Simulation summary

Pd$_2$Si (palladium silicide) (space group Fm$\bar{3}$m), (111) slab, 13.1 Å thick layer by r²SCAN+SOC → work function 4.46 eV [experiment: Pd2Si (P-62m): work function = 5.1 eV]
YZr$_2$Zn$_9$ (space group C2/m), Nb$_\text{Zr}$ center, 1 of 6 replaced by DFT (PBEsol) → substitution energy 0.57 eV
BZrN$_2$Cl (space group I$\bar{4}$m2), (100) slab, 7.8 Å thick layer by DFT (PBEsol) → electron affinity 4.06 eV
PtNi$_2$B (space group Cmcm) by DFT (PBEsol) → formation energy -0.28 eV/atom
VCoAs (space group Pnma), (001) surface, 3.4 Å film by DFT-LDA → density of states within about 0.2 eV of the Fermi level 1.311 states/eV per atom, largest spin moment on one atom 0.001 μB
WMo$_2$S$_5$Te (space group Cm), isolated sheet, 2-layer-thick film by MGGAC (remark: doubtful) → electron affinity 3.99 eV
RhPdCu$_6$ (space group P4/mmm), V$_\text{Cu}^{0}$ center (next to 8 Cu and 4 Pd), supercell of 32 atoms by r2SCAN meta-GGA → density of states within about 0.4 eV of the Fermi level 0.648 states/eV per atom
BaLa$_3$ (space group R$\bar{3}$m), (10$\bar{1}$0) slab, 10.8 Å thick layer by r²SCAN+SOC → calculated band gap 0.00 eV
Au4Cu2Zn3 (space group C2/m), (001) surface, 5.9 Å film by r2SCAN meta-GGA (remark: doubtful: the k-mesh, or the interpolation on it, may be too coarse) → density of states within about 0.2 eV of the Fermi level 0.312 states/eV per atom
ZrMoSi (space group Pnma) by r2SCAN meta-GGA → volume 16.9 Å³/atom
Hf$_3$TaNb$_3$C$_7$ (space group Cm), V$_\text{C}^{0}$ center (site 7 of 7), 42-atom supercell, elemental reference states by r²SCAN+SOC (remark: doubtful: it includes the strain energy of another functional's geometry) → formation energy 0.10 eV
Pt$_6$CuAgZn (space group Fmm2) by AM05 (remark: doubtful: it includes the strain energy of another functional's geometry) → formation energy -0.12 eV/atom
Sc3O (space group R-3c), (10-10) surface, 6.4 Å film by SG4 (remark: doubtful: it includes the strain energy of another functional's geometry) → surface energy 1.35 J/m2
ordered Hf$_{0.5}$Zr$_{0.5}$Br$_2$Cl (space group C2) by rev-vdW-DF2 → volume 28.8 Å³/atom
Pt$_2$NiSi$_4$ (space group R$\bar{3}$m), (11$\bar{2}$0) slab, 9.4 Å thick layer by HSE06 hybrid DFT → work function 4.95 eV
W3MoC4 (space group P-6m2), (11-20) surface, 7.2 Å film by DFT (PBEsol) → surface energy 4.05 J/m2
CsNa$_2$TaSe$_4$ (space group I$\bar{4}$2m) by MACE-MPA-0 (machine-learned potential) → formation energy -1.07 eV/atom
VPd$_3$ (space group Pm$\bar{3}$m), Zr$_\text{V}$ center, 1 of 8 replaced by DFT (PBEsol) (remark: not the ground state) → substitution energy -2.26 eV
Mg$_3$Sc$_2$SiO$_8$ (space group Cm), Bi$_\text{Mg}$ center (site 1 of 3), 1 of 6 replaced by HSE06 hybrid DFT → substitution energy 6.47 eV
Ti$_6$Co$_7$ (space group R$\bar{3}$m), (10$\bar{1}$1) slab, 8.1 Å thick layer by DFT (PBEsol) → calculated band gap 0.00 eV
HfZr3NbN5 (space group Imm2), (010) surface, 4.5 Å film by r2SCAN meta-GGA → work function 2.65 eV
PtNi$_4$ (space group I4/m), (110) slab, 8.0 Å thick layer by r2SCAN meta-GGA → density of states within about 0.2 eV of the Fermi level 1.159 states/eV per atom, spin polarisation near the Fermi level -70.15 %, largest spin moment on one atom 1.034 μB
AgZnInS$_3$ (space group P1) by DFT (PBEsol) (remark: doubtful: it relaxed to a cell whose proportions differ from the given one's by over 8%) → median energy of the optical transitions 4.797 eV
ordered W$_{0.2}$Mo$_{0.8}$Se$_2$ (space group Cm), isolated sheet, 1 ML by rVV10 → calculated smallest direct gap 1.401 eV [experiment: bulk W0.2Mo0.8Se2 (alloy, P63/mmc): smallest direct gap = 1.55 eV (single crystal, 300 K, A exciton transition energy, exciton binding not added, piezoreflectance)]
MgSb4Te7 (space group P-3m1), Sn substituting for Sb (site 2 of 2), 1 in 12 by HSE06+D3(BJ) (remark: doubtful: the k-mesh, or the interpolation on it, may be too coarse) → calculated widest gap near the Fermi level 0.470 eV
InAlTeS$_2$ (space group Cm) by r²SCAN+D3(BJ) → volume 25.4 Å³/atom
Na2AgAsS4 (space group Pmn21) by M08-HX (remark: doubtful) → extinction coefficient at 589 nm 0.000
tetragonal SrTiO3 (space group I4/mcm), As substituting for Ti, 1 in 8 by r2SCAN meta-GGA → lattice constant a 5.502 Å, lattice constant c 7.806 Å, mean distance from the doped site to its 6 nearest neighbours 1.848 Å, change in volume per atom -0.838 %
WGe$_2$ (tungsten digermanide) (space group I4/mmm) by DFT-LDA → density of states within about 0.4 eV of the Fermi level 0.271 states/eV per atom
ordered Ag$_3$Ta$_{0.5}$Nb$_{0.5}$S$_4$ (space group P$\bar{4}$m2), Cu$_\text{i}^{0}$ center, supercell of 32 atoms by HSE06 hybrid DFT → calculated widest gap near the Fermi level 2.187 eV, calculated gap between filled and empty levels 0.000 eV
Cs$_2$MgSnTe$_4$ (space group I$\bar{4}$2m), (100) slab, 9.0 Å thick layer by HSE06 hybrid DFT → calculated band gap 2.42 eV
ordered Ga$_{2.5}$Al$_{1.5}$N$_3$P (space group Cm) by HISS → density of states within about 0.4 eV of the Fermi level 0.001 states/eV per atom